First-principles data

Q: What does DFT (r2SCAN) give for AuInGa4Se8 (space group P-42m)?
A: The reciprocal of the direction-averaged inverse hole effective mass is 0.840 m_e.